| Compound | Symmetry | Method | Formation energy [eV/atom] |
|---|---|---|---|
| Zr2TiO3 | P-62m | r2SCAN meta-GGA | -2.8 |
| CsLaTe4 | P4/nbm | DFT (PBE) | -1.0 |